According to r²SCAN+D3(BJ), a two-dimensional (2D) nanosheet of cadmium chloride (CdCl₂) in R3̄m, No. 166 (4 monolayers) has an E_vac − E_CBM of 4.13 eV.